Sn2Si5C in P-42m, No. 111 was studied in GGA-PBE, where its volume equals 20.6 Å³ per atom. Within PBE+D3(BJ), ordered WS1.5Se0.5 in P3m1, No. 156 is found to have a volume of 18.0 Å³ per atom.